Computed values

## the reaction Rh(hfac)(CO)2* → Rh(CF3C(O)CC(CF3)O)(CO)2* + H* on Rh(111) precovered with 5.7 CO per nm², 1.57 nm² cell, hfac: hexafluoroacetylacetonate
optB88-vdW//rev-vdW-DF2 results
remark: the same calculation in rev-vdW-DF2 missed its lab check on clean surfaces' barriers; the barrier may be too high, as the path starts above the reactants' lowest state
Ea from the adsorbed reactant: 1.45 eV
energy of the activated complex relative to the reactant in the gas phase: -1.24 eV
ΔΔE_TS (covered − clean, each vs. gas phase): 0.68 eV